Q: What does r2SCAN on r2SCAN+rVV10 geometries give for a freestanding rutile-type TiO<sub>2</sub> (P42/mnm) nanosheet with (110) faces and a thickness of 6 cation layers (2×1 cell, bare, 2 Y and 1 V_O per 38 Å² cell with Y substituted for Ti, dopants in the middle layers) (remark: not checked against measurements)?
A: The solution energy (taking up bixbyite Y2O3 and giving off rutile TiO2) is 0.809 eV per Y and the size of the change in the vacuum-level discontinuity caused by doping is 0.66 eV.

Q: What does r2SCAN on r2SCAN+rVV10 geometries give for a free-standing (10-10) film of 6 cation layers cut from wurtzite (P63mc) GaN (2×1 cell, bare, doped with 1 Y for Ga per 33 Å² cell, dopants in the middle layers) (remark: not checked against measurements)?
A: The solution energy (taking up rock-salt YN and giving off wurtzite GaN) is 1.449 eV per Y and the size of the change in the vacuum-level discontinuity caused by doping is 0.20 eV.